DFT results

Compound	Method	Remark	Result
Ag₂O(110) [Pn-3m] deposited on ThNiSn(110) [F-43m]	r2SCAN+rVV10 with HSE06 band edges	-	valence band offset of Ag₂O with respect to ThNiSn -0.87 eV; conduction band offset of Ag₂O with respect to ThNiSn -0.08 eV
F-43m BeTe(110) on P-4m2 AlGaAs2(100) [zincblende (110)]	r2SCAN+rVV10 with dielectric-dependent hybrid r2SCAN band edges	not checked against measurements	valence band offset of BeTe with respect to AlGaAs₂ -0.15 eV; conduction band offset of BeTe with respect to AlGaAs₂ 0.72 eV